Simulation summary

orthorhombic ScFe6Al6 (space group Immm)
functional: r2SCAN
volume: 13.7 Å³/atom

Tl2AgGaF6 (space group R3)
functional: r2SCAN
volume: 16.6 Å³/atom

trigonal SrBe2P2 (space group P-3m1)
functional: r2SCAN
volume: 17.4 Å³/atom

BaPdCl6 (space group C2/c)
functional: r²SCAN+rVV10
volume: 26.6 Å³/atom

trigonal Mn2WO6 (space group P312)
functional: r²SCAN+rVV10
volume: 10.6 Å³/atom

trigonal Eu2H3I (space group P-3m1)
functional: r²SCAN+rVV10
volume: 18.0 Å³/atom

Hg3As2O6 (space group P-31m)
functional: r²SCAN+rVV10
volume: 19.1 Å³/atom

tetragonal Na2TlSbTe4 (space group I-42m)
functional: r²SCAN+rVV10
volume: 32.6 Å³/atom